Sr$_{2}$OTe (space group P4/nmm)
functional: WC
computed E$_{g}$ (direct): 1.923 eV

tetragonal perovskite KNbO$_{3}$, uniaxial [001] strain of +2%, laterally clamped
functional: HSE06
computed E$_{g}$ (direct): 3.929 eV

HfSiO4 (space group I41/amd), +3% biaxial strain in the (001) plane
functional: DSH
computed E$_{g}$ (direct): 8.706 eV

Sc$_{2}$SiO$_{5}$ (space group Cmc2$_{1}$)
functional: HSE06
computed E$_{g}$ (direct): 5.974 eV
hole conductivity effective mass (directional harmonic mean): 1.857 m0
Hill shear modulus: 78.05 GPa
modulus of elasticity (Hill average): 196.7 GPa
Voigt-Reuss-Hill Poisson ratio ν$_{VRH}$: 0.260
longitudinal wave velocity of the polycrystalline aggregate: 8.197 km/s

GaAl2P3 (space group P31m)
functional: DD-r²SCANH
computed E$_{g}$ (direct): 2.984 eV

HgMg$_{3}$STe$_{3}$ (space group P3m1)
functional: HSE12
computed E$_{g}$ (direct): 1.637 eV
hole conductivity effective mass (directional harmonic mean): 0.295 m0

GaBP2 (space group P3m1), +2.4% biaxial strain in the (10-10) plane, other dimensions held
functional: HSE06
computed E$_{g}$ (direct): 1.698 eV

InAlPSb (space group Pmm2), P = 1.5 GPa
functional: HSE03
computed E$_{g}$ (direct): 0.771 eV

AgCuHgSnS$_{4}$ (space group I$\bar{4}$), ε$_{biax}$ = +1.5% in the (100) plane
functional: HSE06
computed E$_{g}$ (direct): 0.789 eV
ΔE vs. the undeformed cell: 1.787 meV atom⁻¹
mean in-plane normal stress in the tension-positive convention: 0.835 GPa

CdHg$_{2}$Zn$_{2}$Se$_{5}$ (space group R3m), ε$_{biax}$ = +3.6% in the (0001) plane
functional: HSE06
computed E$_{g}$ (direct): 0.774 eV

MgCdSTe (space group Pmm2), ε$_{biax}$ = -1.5% in the (001) plane
functional: rSCAN
computed E$_{g}$ (direct): 1.457 eV

CaCO$_{3}$ (space group C2/m)
functional: HISS+SOC
computed E$_{g}$ (direct): 7.417 eV

Cs$_{2}$NaGaI$_{4}$ (space group P2/m)
functional: vdW-DF3-opt1
computed E$_{g}$ (direct): 3.066 eV

SrH$_{2}$GeO$_{2}$BrCl (space group Cm)
functional: evGW0@r²SCAN
computed E$_{g}$ (direct): 4.966 eV

Al4As2PSb (space group I-4), on the lattice of Ga4As2PSb
functional: AM05
computed E$_{g}$ (direct): 1.048 eV

2H-SiC (space group P6$_{3}$mc), strained +3% in shear between [1$\bar{1}$00] and [0001]
functional: GFN1-xTB (tight binding)
computed E$_{g}$ (direct): 4.189 eV
lab value: unstrained SiC (cubic, F-43m): smallest direct gap = 6.0 eV (300 K)